Ag2Zn(CO3)2 (#148); r2SCAN shifted to the HSE06 gap; onset of direct absorption at 1 per μm 3.81 eV; computed onset above band gap 0.68 eV; onset of direct absorption at 10 per μm 5.68 eV; direct absorption at 589 nm 0.00 per μm; efficiency of an ideal solar cell 0.5 μm thick by direct absorption 0.3 %
C19H13BF2N2O2 (Cc); r2SCAN+rVV10; electrons per atom (filled shells, O 2p) 4.4; band centre from the valence band top (filled shells, O 2p) -5.12 eV; electrons per atom (filled shells, N 2p) 3.3; band centre from the valence band top (filled shells, N 2p) -5.74 eV; electrons per atom (filled shells, F 2p) 5.5; band centre from the valence band top (filled shells, F 2p) -4.91 eV
MgPd4PtSb (P4/mmm); r2SCAN; mean interband ε2 from 800 to 2500 nm 34
Nb3C2 (#70); r2SCAN; unscreened plasma energy of free electrons 2.82 eV; least unscreened plasma energy over polarisations 2.31 eV; lowest plasmon 22.64 eV; sunlight absorbed by an opaque piece 45 %; daylight through a 10 nm film 21 %; width of hyperbolic range 0.00 eV
C16H26N2O7 (#1); HSE06; computed least direct gap 5.42 eV; computed band gap with spin-orbit coupling 5.39 eV
MgZnCo4S8 (#216); HSE06; computed least direct gap 2.61 eV; computed band gap with spin-orbit coupling 1.81 eV
CeYbAl2O6 (#44); r2SCAN+U; states at the Fermi level 0.93 per eV per atom
Zr3Fe2Cu (#123); r2SCAN; magnetic moment 0.00 μB/atom